Calculated properties

According to r2SCAN, a Ga atom (bonded to 6 O; 2.50 Å from the defect) at interstitial H (charge +1; as a hydroxyl; nearest metals Ga at 2.4 Å, Ga at 2.5 Å, Ga at 2.6 Å, Ga at 2.6 Å and Ga at 2.7 Å) in amorphous Ga2O3 (a-Ga2O3) (remark: such values missed their lab check; a learned potential made the glass) has a C_Q (e²qQ/h) of ⁷¹Ga of 9.0 MHz and an asymmetry parameter η of the electric field gradient tensor of 0.86.

According to PW6B95-D3(BJ)//ωB97X-D3(BJ), the gas-phase reaction between MoO2Br2 and H2 yielding the addition product Mo(OH)2Br2 (remark: not checked against measurements) has an activation enthalpy ΔH‡ at 298 K for the singlet pathway from isolated reactants of 208.5 kJ mol⁻¹.

According to r2SCAN, the antipolar Pbca phase of ZrO2 (clamped to the polar phase's (001) plane at +2% biaxial strain, in its own lowest orientation) (remark: not checked against measurements) has a relative energy with respect to the ferroelectric Pca2_1 film of -12.6 meV per formula unit.

At the HSE06 on r2SCAN geometries level, an O atom (bonded to 1 In, 1 Ga and 2 Zn; 3.30 Å from the defect) at an O vacancy (charge +2; the missing O was bonded to 3 In and 1 Ga; nearest metals In at 2.2 Å, Ga at 2.4 Å, In at 2.4 Å, In at 2.6 Å and Ga at 3.4 Å) in amorphous InGaZnO4 (a-InGaZnO4) (remark: such values missed their lab check; a learned potential made the glass) shows a nuclear quadrupole coupling constant C_Q of ¹⁷O of -3.55 MHz.

At the ωB97M-V/C-PCM//B3LYP-D4 with no outer waters level, [Co(H2O)6]²⁺ + C2H2N3⁻ = [Co(C2H2N3)(H2O)5]⁺ + H2O (aqueous) (ligand, in any protonation state: 1,2,4-triazole) (remark: the same calculation in ωB97M-V/SMD missed its lab check) shows a common logarithm of the equilibrium binding constant at 25 °C of 12.2.

At the PBEsol level, Ta at the Σ5 (310)[001] symmetric tilt grain boundary in fcc Cu (one solute atom per 0.81 nm²) (remark: only its sign in r2SCAN was checked against measurements) shows a ΔW_sep per solute atom (Rice-Wang), solute at the most stable site of either fracture surface, negative for embrittlement of 0.77 eV.

According to scalar-relativistic r2SCAN, the B–B pair (neutral atoms, isolated) (lowest electronic state found, spin-unrestricted) has a S² expectation value at an internuclear distance of 1.2 Å of 6.00 and a S² expectation value at an internuclear distance of 1.3 Å of 6.00.

At the transition-state theory on r2SCAN+rVV10 level, (cyclopentadienyl)tris(dimethylamido)hafnium adsorbed on a full inhibitor layer of iodoethane (bound by EtI → C2H4* + I* + ½ H2; 2.7 per nm²), less one molecule per cell, on bare W(110) (1.48 nm² cell, gas at 10 Pa) (remark: not checked against measurements; the inhibitors move aside, over an unknown barrier; the reference layer relaxed to a lower form; with estimated vibrations) shows a log10(θ) at adsorption-desorption equilibrium for the intact molecule, 250 °C, reactions ignored of -6.3.

According to r2SCAN+rVV10//rev-vdW-DF2, SiHCl3 on tetragonal WSi2(112) with Si termination (remark: the same calculation in rev-vdW-DF2 missed its lab check) has an adsorption energy (negative values indicate binding) of -0.41 eV and an E_form (ref. HCl(g), SiH4(g), H2(g)) of -2.95 eV.

According to HSE06-D3//r2SCAN+rVV10, CF2 adsorbed on a bare anatase TiO2(101) slab (coverage 0.86 per nm², intact) (remark: not checked against measurements; at best metastable, as a reacted form is lower in r2SCAN+rVV10) has an E_ads (negative for stable adsorption) of -1.65 eV.

At the RPBE + dilute-defect thermodynamics level, Al3V (I4/mmm) (0.2 at.% excess Al, D022 structure) (remark: the same calculation in r2SCAN missed its lab check on diffusion in compounds; a lower path may exist) shows an effective activation energy of diffusion perpendicular to the c axis at 300 °C, V interstitial mechanism, formation and migration included of 6.83 eV.

At the LDA level, polar orthorhombic (Pca21) HfO2 with Ni on 6.25% of the cation sites and compensating vacancies on 3.12% of the O sites (stress-free, one quasi-random Hf30Ni2O62 cell, uniform polarization reversal through the tetragonal structure) (remark: the same calculation in r2SCAN+rVV10 missed its lab check; the tetragonal structure is distorted; real films switch at far lower fields) shows a forward intrinsic coercive field (maximum-slope estimate from the switching path) of 24.6 MV/cm and a backward-switching intrinsic Ec, from the steepest gradient of the energy–polarization path of 27.4 MV/cm.

At the r2SCAN+rVV10 level, the etch step (*O)2SiF2 + HF(g) + MeOH(g) → (*O)SiF3 + *OH + CH3OH(g) (HF breaking the Si-O back bond, with MeOH as the proton's relay; once the site has reacted with 1 HF) on amorphous SiO2 surface bearing 4.1 OH per square nanometer (at the Si that starts bonded to F at 1.57, F at 1.58, O at 1.60 and O at 1.61 Å, whose 1.61 Å bond breaks, 1.45 nm² cell) (remark: one patch of a glass that a learned potential made; one site of one small amorphous model; the surface is metastable, as it has a lower form) shows a ΔE_ZPE, adsorbed reactant to TS of 0.02 eV, a ΔE_ZPE of the transition state vs. separated reactants of 0.14 eV, a ΔE_ZPE (coadsorption of both molecules, before reaction) of 0.12 eV and a zero-point energy correction to the reaction energy from separated reactants to separated products of 0.09 eV.

At the ωB97M-V without VV10//ωB97X-D3(BJ) level, gaseous TaCl4(OCH2CF3) (name: tetrachloro(2,2,2-trifluoroethoxo)tantalum) shows a permanent electric dipole moment of 2.51 D.

At the r2SCAN + Boltzmann transport with a constant mean free path level, Y2Ir3Ge5 (Ibam, #72) (r2SCAN structure, axes c < a < b) (remark: this method missed its lab check; the bands' parts of the mean Hall coefficient nearly cancel, so unequal scattering could change even its sign) shows an ordinary Hall effect (OHE) coefficient in a weak a-axis magnetic field at 295 K (negative for electrons) of 2.84 ×10⁻¹⁰ m³/C, a weak-field ordinary Hall coefficient at 295 K with the magnetic field along the b axis of -0.125 ×10⁻¹⁰ m³/C, an ordinary part of the weak-field Hall coefficient at 295 K for H//c (RH < 0 if electron-like) of 8.68 ×10⁻¹⁰ m³/C and an ordinary RH at 295 K (low-field limit, directional average, negative if electron-like) of 3.80 ×10⁻¹⁰ m³/C.

At the RPBE//r2SCAN+rVV10 level, the reaction Sn* + 4 F* + 4 CH4(g) → Sn vacancy + Sn(CH3)4(g) + 4 HF(g) at a top Sn atom (originally bonded to 5 O and 1 F) on fluorinated rutile SnO2(110) slab with 9.3 surface F per nm² (1.29 nm² cell) (remark: r2SCAN+rVV10 missed its lab check on which materials etch; sensitive to the slab's thickness; the last uptake includes an O atom's return to its site) shows a net reaction energy per atom removed of 5.83 eV.